Simulation summary

orthorhombic IrGa in No. 62 by rSCAN -> near-Fermi-level density of states (DOS, window half-width ≈ 0.2 eV) 0.460 states/eV per atom
monoclinic Y2Fe2CSi2 in No. 12, P = 3 GPa by r²SCAN -> near-Fermi-level density of states (DOS, window half-width ≈ 0.2 eV) 0.427 states/eV per atom